DFT results

At the transition-state theory on r2SCAN+rVV10 level, the reaction SiHCl3(g) → SiHCl2* + Cl* (dissociative adsorption) at the two atoms of one dimer (bare Si and bare Si) on otherwise H-covered Si(001)-2×1, with one Ge atom just under the site (2.36 nm² cell) (remark: this method missed its lab check on barriers) shows a log10 of the gas-surface reaction rate in s⁻¹ per free site at a reactant gas pressure of 1 Torr and 400 °C of 1.7, a log10 of the gas-surface reaction rate in s⁻¹ per free site at a reactant gas pressure of 1 Torr and 600 °C of 1.7, a log10 of the gas-surface reaction rate in s⁻¹ per free site at a reactant gas pressure of 1 Torr and 800 °C of 1.7, a log10 of the gas-surface reaction rate in s⁻¹ per free site at a reactant gas pressure of 1 Torr and 1000 °C of 1.7, a log10(k/s⁻¹) from the adsorbed state at 400 °C of 10.5 and a log10(k/s⁻¹) from the adsorbed state at 600 °C of 10.8. According to transition-state theory on HSE06-D3(BJ)//r2SCAN+rVV10, the reaction O-HfI3* + NH3 → O-HfI2(NH2)* + HI (co-reactant's ligand exchange; following O-H* + HfI4 → O-HfI3* + HI; the grafted Hf is bonded to one O and one OH of the surface) on α-cristobalite SiO₂(101) with single silanols (one OH per surface Si) at 4.9 per nm² (1.63 nm² supercell) (remark: r2SCAN+rVV10 missed its lab check on barriers; a lower path may exist; the products lie above the transition state) has a log10 of the gas-surface reaction rate in s⁻¹ per free site at a reactant gas pressure of 1 Torr and 300 °C of -2.6, a log10 of the gas-surface reaction rate in s⁻¹ per free site at a reactant gas pressure of 1 Torr and 400 °C of -2.0, a log10(k/s⁻¹) from the adsorbed state at 100 °C of -8.7, a log10(k/s⁻¹) from the adsorbed state at 200 °C of -4.2, a log10(k/s⁻¹) from the adsorbed state at 300 °C of -1.2 and a log10(k/s⁻¹) from the adsorbed state at 400 °C of 0.8. According to transition-state theory on HSE06-D3(BJ)//r2SCAN+rVV10 with a CCSD(T) cluster correction, the etch step H2O2(g) → H2O (near the surface, with no covalent bond to it) + O (on the site's own Si and its neighbour Si), with the surface's Si-Si (the named bond) parted (the first reaction of H2O2 near the Si-Si dimer bond of (*Ge)(*Si)(*SiH)SiH; Ge in place of one of the site's Si neighbours) on Si(100)(2×1)-H, one H atop each dimer atom (1.18 nm² supercell) (remark: r2SCAN+rVV10 missed its lab check on barriers; another bond may react more easily) has a log10 of the rate of passing over the activation barrier in s⁻¹ per available site, gas reactant at 1 Torr, 25 °C of -13.0, a log10 of the rate of passing over the activation barrier in s⁻¹ per available site, gas reactant at 1 Torr, 250 °C of -6.3, a log10 of the rate of passing over the activation barrier in s⁻¹ per available site, gas reactant at 1 Torr, 600 °C of -2.5, a log10(k/s⁻¹) from the adsorbed state at 25 °C of -6.1 and a log10(k/s⁻¹) from the adsorbed state at 250 °C of 1.7. At the transition-state theory on RPBE//r2SCAN+rVV10 level, the reaction Si2H6(g) → Si2H5* + H* (dissociative adsorption) at the two atoms of one dimer (bare Ge and bare Ge) on clean germanium (001) 2×1 surface under an equibiaxial in-plane strain of −1.5% (2.48 nm² supercell) (remark: r2SCAN+rVV10 missed its lab check on barriers) shows a log10 of the gas-surface reaction rate in s⁻¹ per free site at a reactant gas pressure of 1 Torr and 300 °C of -5.8, a log10 of the gas-surface reaction rate in s⁻¹ per free site at a reactant gas pressure of 1 Torr and 400 °C of -4.7 and a log10 of the gas-surface reaction rate in s⁻¹ per free site at a reactant gas pressure of 1 Torr and 500 °C of -3.9.